DFT results

the aqueous cleavage of the Si-O bond of Si(OSiH3)3-OSiH3 (a cluster model of SiO2) by HF2⁻, 3 further explicit waters, etchant at 1 mol/L, associative path | PBE0-D3(BJ)/SMD//B3LYP-D4 (remark: this method missed its lab check; the change with temperature is unreliable) | common logarithm of the transition-state theory (TST) rate per bond per second in 1 molar etchant at 80 °C: 1.5
amorphous In-Ga-Zn-O (In:Ga:Zn = 1:4:1), O atom (bonded to 1 In and 3 Ga; 2.30 Å from the defect) at interstitial H (charge -1; as H on metal; nearest metals Ga at 1.6 Å, Ga at 1.7 Å, Ga at 2.9 Å, Ga at 3.1 Å and Ga at 3.2 Å) | HSE06 on r2SCAN geometries (remark: such values missed their lab check; a learned potential made the glass; usually not the lowest form at this charge) | ¹⁷O quadrupole coupling C_Q (eQV_zz/h): 1.68 MHz
gas-phase silylation Ti(N(CH3)2)2Cl2 + SiH4 → Ti(N(CH3)2)(SiH3)Cl2 + HN(CH3)2 | ωB97M-V//ωB97X-D3(BJ) | Eckart transmission coefficient for the highest-energy transition state at 100 °C: 4.1 | Eckart transmission coefficient for the highest-energy transition state at 200 °C: 2.3 | Eckart transmission coefficient for the highest-energy transition state at 300 °C: 1.7 | Eckart transmission coefficient for the highest-energy transition state at 400 °C: 1.5
bare Si(100) in the p(2×2) buckled-dimer reconstruction, C atom (in C9H17HfN2; bonded to 3 H and N; one of 4 alike) of the adsorbed product of the step HfCp(NMe2)3 → Hf(C5H5)(NMe2)2* + NMe2*, adsorbed at an areal density of 0.85/nm² | r2SCAN ΔSCF on r2SCAN+rVV10 geometries (remark: not checked against measurements; the product may have lower forms) | carbon 1s binding energy relative to that of C bonded to 3 H and one N in cyclopentadienyl tris(dimethylamino)hafnium vapour: -0.01 eV | initial-state component of the C 1s chemical shift with respect to C with one N and 3 H neighbours in cyclopentadienyl tris(dimethylamino)hafnium vapour: 1.79 eV | final-state term of ΔEB(C 1s) relative to C bonded to 3 H and N in gaseous Hf(C5H5)(NMe2)3: -1.80 eV
CH2CO* dissociation to CH2C* + O* at the (110) surface of molybdenum | r2SCAN+rVV10//rev-vdW-DF2 (remark: the same calculation in rev-vdW-DF2 missed its lab check) | Ea from the adsorbed reactant: 0.45 eV | saddle-point energy with respect to the gaseous reactant: -2.62 eV
polar Pca2₁ phase of ZrO2 with 3.12 cat.% Mg and compensating vacancies on 1.56% of O sites, ε = -1% (biaxial), (001) film, Zr31MgO63 SQS supercell, uniform P reversal along the tetragonal-mediated path | r2SCAN meta-GGA (remark: the same calculation in r2SCAN+rVV10 missed its lab check; real films switch at far lower fields) | homogeneous-switching coercive field from the path's steepest slope, forward: 8.5 MV/cm | Ec (intrinsic, max. path slope, backward): 7.2 MV/cm
amorphous In-Ga-Zn oxide (In:Ga:Zn = 2:3:1), In atom (bonded to 5 O at 2.07 to 2.28 Å), defect-free, quenched sample 2 | HSE06 on r2SCAN geometries (remark: such values missed their lab check, which had only other elements; a learned potential made the glass) | ¹¹⁵In C_Q: 248 MHz
CH2CO* → CH2* + CO* on W(110) | r2SCAN+rVV10//rev-vdW-DF2 (remark: the same calculation in rev-vdW-DF2 missed its lab check) | Ea from the adsorbed reactant: 0.67 eV | saddle-point energy with respect to the gaseous reactant: -2.64 eV
RhSi in No. 62, Rh-rich by 0.2 at.% | r2SCAN + transition-state theory with r2SCAN vibrations (remark: this method missed its lab check on diffusion in compounds; a lower path may exist) | -d ln D/d(1/kBT) at 300 °C, D being the net-transport (not tracer) diffusivity of Si along b: 0.83 eV | log10 of the mass-transport (non-tracer) diffusion coefficient of Si along the b axis in cm²/s at 100 °C: -17.8 | log10 of the mass-transport (non-tracer) diffusion coefficient of Si along the b axis in cm²/s at 300 °C: -13.9 | log10 of the mass-transport (non-tracer) diffusion coefficient of Si along the b axis in cm²/s at 400 °C: -12.8 | D0,b(Si), net-transport diffusion coefficient, not tracer: 3e-07 cm²/s | activation volume for net-transport (non-tracer) diffusion of Si along the b axis: 0.73 atomic volumes
amorphous In-Ga-Zn-O (In:Ga:Zn = 1:3:2), O atom (bonded to 2 Ga and 1 Zn; 3.01 Å from the defect) at interstitial H (charge +1; as a hydroxyl; nearest metals Ga at 2.5 Å, Zn at 2.6 Å, Zn at 2.6 Å, Zn at 2.7 Å and Zn at 2.7 Å) | r2SCAN meta-GGA (remark: such values missed their lab check; a learned potential made the glass) | ¹⁷O quadrupole coupling C_Q (eQV_zz/h): 4.82 MHz | electric-field-gradient (EFG) asymmetry η: 0.40
Si dangling bond (three O back bonds) near the interface of SiO2 with the polar faces of 4H-SiC, 4.6 Å into the amorphous SiO2 from interface 1, the Si face, (0001), of 4H-SiC against SiO2, total charge 0, reaction: Si-F + H2O → Si-OH + HF | r2SCAN+rVV10 + transition-state theory with a kT/h prefactor (remark: one path at one site in one model; a higher saddle may be missing; not checked against measurements) | order of magnitude, log10(k/s⁻¹), of the forward rate with zero-point vibrational energy correction at 125 °C: -6.3 | order of magnitude, log10(k/s⁻¹), of the forward rate with zero-point vibrational energy correction at 400 °C: 1.8 | log10(k_reverse [s⁻¹]) at 125 °C, incl. ZPE: -1.3 | log10(k_reverse [s⁻¹]) at 400 °C, incl. ZPE: 4.7
MgO in Fm-3m, Co on Mg's site, in its lowest form at each charge | HSE06 hybrid DFT (remark: the supercell may bias an open shell's anisotropy; not checked against measurements) | formation energy sensitivity to equibiaxial tensile strain in the (001) plane for the defect with charge 0, ∂E_form/∂ε: -9 meV/% | slope of defect formation energy vs. axial tensile strain, uniaxial stress in the [110] direction, q = 0: -5 meV/%
Si2ON2 in No. 36, Pb substituting for Si (Pb_Si) | r2SCAN with HSE06 band edges (remark: spin-orbit coupling matters here, and is left out; the host's gap may be too narrow) | charge-state transition level (2-/0) referenced to the VBM: 3.74 eV | charge-state transition level (2-/0) under the CBM: 2.88 eV
reaction in which Br2 oxidizes the Si-Si bond of the silicon model cluster SiH2(SiH3)-SiH3 in water, oxidation by a one-step mechanism, 1 mol dm⁻³ etchant, 3 explicit water molecules added | ωB97M-V/SMD//B3LYP-D4 (remark: this method missed its lab check) | electronic energy ΔE of the prereaction complex referenced to the free reactants: -23.5 kJ mol⁻¹ | electronic energy of the transition state relative to the separated reactants (Si-Br forms, Si-O forms, Si-Si breaks and Br-Br breaks): 42.1 kJ/mol | ΔE_elec of the product complex vs. separated reactants: -352.0 kJ mol⁻¹
amorphous SiO2 with a methylated surface, used as a model of SiOCH, having 2.8 Si-CH3 and 1.4 OH per square nanometer, reaction Ru(tmm)(CO)3 → Ru(tmm)(CO)2* + CO (Ru(tmm)(CO)3 = tricarbonyl(trimethylenemethane)ruthenium) at a full inhibitor layer of (dimethylamino)trimethylsilane (bound by SiMe3(NMe2) + H* → SiC3H9* + C2H7N; 0.7 per nm²), 1.45 nm² slab cell, gas phase at 10 Pa | transition-state theory on rev-vdW-DF2//r2SCAN+rVV10 (remark: not checked against measurements; one patch of a glass that a learned potential made; the slab may have a lower form; with estimated vibrations) | log10 of the net rate per site in s⁻¹ at 150 °C, ignoring competing reactions: -18.3 | log10 of the net rate per site in s⁻¹ at 250 °C, ignoring competing reactions: -15.0 | log10 of the net rate per site in s⁻¹ at 350 °C, ignoring competing reactions: -12.6
amorphous Al2O3 bearing 7.2 fluorine atoms per square nanometer, surface F atom (bonded to Al, and to Ga of the adsorbate; 0.5 Å below the adsorbate-free surface's top heavy atom) beside reacted GaMe3 (split into C2H6Ga (on F) and CH3 (on Al)), adsorbed at an areal density of 0.90/nm² | r2SCAN+rVV10 (remark: one small patch, and a learned potential made the glass; the surface is metastable, as it has a lower form; other products may be lower) | d_F-Al: 1.77 Å | distance from surface F to the bonded Ga atom of the adsorbate: 1.96 Å
CCOH adsorbed on Ru(0001) | RPBE//rev-vdW-DF2 (remark: the same calculation in rev-vdW-DF2 missed its lab check) | E_form (ref. CH4(g), H2O(g), H2(g)): 3.42 eV
monoclinic (P21/c) ZrO2 with Be on 6.25% of the cation sites and compensating vacancies on 3.12% of the O sites, stress-free, one quasi-random Zr30Be2O62 cell | r2SCAN+rVV10 | monoclinic β angle: 99.5 degrees | cell volume divided by the number of cation sites: 35.07 Å^3
β-Si3N4, vacancy-H pair (V_N–H_i), charge -1, spin 1/2, on the N site with 3 Si at a mean 1.74 Å, about C1 symmetry, nucleus: Si with 4 N at 1.71 to 1.74 Å, 5.48 Å from the atom with the most spin | DD-PBE0 on HSE06 geometries (remark: this charge is never the stable one; the isotropic part lacks core polarization) | ²⁹Si Fermi contact term: -35.9 MHz | A_dip(²⁹Si) (A∥ = A_iso + 2A_dip): -2.06 MHz
hydroxylated monoclinic HfO2(-111), with 2.3 terminal OH and 2.3 bridging OH per nm², after adsorbing 6.1 HF per nm², 1.31 nm² cell | r2SCAN+rVV10 (remark: a rebuilt layer, which a real surface needn't reach) | number of cleaved back bonds in the supercell: 6
Si–N bond cleavage by aqueous OH⁻ in the silicon nitride cluster model Si(NH2)(OH)2-NHSiH3, 3 additional explicit water molecules, 1 M etchant, associative mechanism | LC-ωPBE-D3(BJ)/SMD//B3LYP-D4 (remark: this method missed its lab check; in ωB97M-V/SMD it lies below a neighboring minimum, so is no barrier from that side) | G_rel of the 4th TS (H transfer, 25 °C, zero at separated reactants): 40.8 kJ mol⁻¹ | Gibbs energy of the fifth transition state relative to the separated reactants (Si-N breaks and H transfer, 25 °C): 43.9 kJ/mol
an extra Co atom in amorphous Si2N2O, charge -1, mean over cells' lowest sites | r2SCAN meta-GGA (remark: this method missed its lab check; a learned potential made the glass; the guest binds to a flaw of the glass in some cells) | minimum interatomic distance to Co: 1.95 Å
gas-phase reaction Al3H3(CH3)6 → 3 AlH(CH3)2 | ωB97M-V//PBE0-D3(BJ) (remark: not checked against measurements) | dissociation enthalpy (T = 298 K): 235.9 kJ mol⁻¹
isolated neutral Sb–Lu diatomic system, stationary Lu atom bombarded by Sb at the stated lab energy, classical treatment, repulsive wall only, lowest state found | scalar-relativistic r2SCAN (remark: not checked against measurements) | stopping cross section due to elastic nuclear collisions at 170 eV: 458 eV Å² | stopping cross section due to elastic nuclear collisions at 509 eV: 878 eV Å² | stopping cross section due to elastic nuclear collisions at 1696 eV: 1670 eV Å² | stopping cross section due to elastic nuclear collisions at 5088 eV: 2820 eV Å²
amorphous In-Ga-Zn-O (In:Ga:Zn = 3:1:2), O atom (bonded to 1 In, 1 Ga and 1 Zn; to 2 In, 1 Ga and 1 Zn without the defect; 3.10 Å from the defect) at an O vacancy holding two H (charge 0; as two H on metals; the missing O was bonded to 1 In, 1 Ga and 2 Zn; nearest metals Zn at 1.9 Å, Ga at 1.9 Å, Zn at 2.2 Å, In at 2.8 Å and Ga at 3.4 Å) | LAK on r2SCAN geometries (remark: such values missed their lab check; a learned potential made the glass) | ¹⁷O quadrupole coupling C_Q (eQV_zz/h): 3.74 MHz
reaction [Ti(OH)4(H2O)2] + Cl⁻ + H⁺ ⇌ [TiCl(OH)3(H2O)2] + H2O in aqueous solution | PBE0-D3(BJ)/SMD//B3LYP-D4 with 12 explicit outer waters (remark: not checked against measurements, and ωB97M-V/SMD's mean absolute error on binding constants is 1.8 log units) | log K at 25 °C: 1.7
2H-WSe2 (space group P63/mmc) with V replacing 3.12% of the W atoms (5.0×10²⁰ cm⁻³), layered bulk, periodic dopants (q = 0), undoped r2SCAN+rVV10 cell, w/o SOC | LAK on r2SCAN+rVV10 geometries (remark: the same calculation in HSE06 missed its lab check; the sampled k-points may miss some valleys) | conductivity effective mass of the undoped host with an equal hole concentration in jellium: 0.838 m0 | unscreened Drude plasma frequency of the pure host with equivalent jellium-compensated hole doping: 0.910 eV
free-standing (10-10) film of 3 cation layers cut from hexagonal (P-3m1) La2O3, Miller indices referred to a 3.9 × 3.9 × 6.1 Å cell, clean surface | r2SCAN+rVV10 (remark: not checked against measurements) | γ_surf (mean of both faces): 1.7 J m-2 | energy relative to the bulk hexagonal (P-3m1) phase: 827.3 meV per cation | magnitude of the vacuum-level offset between the two faces: 0.01 eV
4H-SiC in No. 186, P-vacancy pair (P_C–V_C), 4H polytype, charge 0, spin 1/2, on the hexagonal site of C and the quasi-cubic site of C, about Cs symmetry, nucleus: Si with 3 C at 1.90 to 1.92 Å, with the most spin, mean of 2 alike | PBEsol on HSE06 geometries (remark: this charge is never the stable one; the isotropic part lacks core polarization) | ²⁹Si Fermi contact term: -227 MHz | A_dip(²⁹Si) (A∥ = A_iso + 2A_dip): -25.0 MHz
Al3Sc in No. 221, unsupported 0.71-nm-thick nanosheet with (111) faces, made, thickness: 3 atomic layers, top-side adsorbate: ordered O at 3.5 atoms/nm², temperature: 300 K, transport direction: [10-1] | RPBE on rescaled r2SCAN geometries (remark: not checked against measurements) | ballistic Landauer conductance per width: 3.05 G₀/nm | area-normalized ballistic conductance: 0.330 ×10¹⁵ S/m² | specific ballistic conductance (G/A) divided by its bulk value: 0.588 | relative conductivity σ/σ_bulk (constant-τ approximation, same τ for both): 0.257 | fraction of the adsorbate-free film's ballistic conductance along the same lattice direction: 0.943
Al-doped tetragonal (P42/nmc) HfO2 with Al on 12.5% of cation sites and compensating vacancies on 3.12% of O sites, coherent with the (111) plane of the polar phase at 0% biaxial strain, in its own most stable orientation, one SQS supercell (Hf28Al4O62) | DFT-LDA (remark: the same calculation in r2SCAN+rVV10 missed its lab check; the tetragonal cell is distorted, and is tetragonal only on average) | mean static relative permittivity at constant strain: 23.2 | strain-clamped static relative permittivity normal to the film, c axis at about 55° to the normal: 23.4 | lowest principal static dielectric constant at constant strain: 18.5 | ε2^S (static, ε1^S ≤ ε2^S ≤ ε3^S, principal values): 23.9 | largest principal static dielectric constant at fixed strain: 27.1
scandium-doped AlN, hexagonal BN-like polymorph with planarity enforced, 20.8% cation-site doping, σ = 0, single SQS configuration, Al38Sc10N48 | DFT (PBEsol) | unit-cell edge length a: 3.383 Å | c-axis length: 4.230 Å